DFT results

ZrTiSi₂ in Pmc2₁, (010) facet, 10.4 Å thick film / GGA-PBEsol / work function: 3.81 eV
IrSn4 in Ccce, (110) surface, 5.6 Å film / WC / work function: 4.34 eV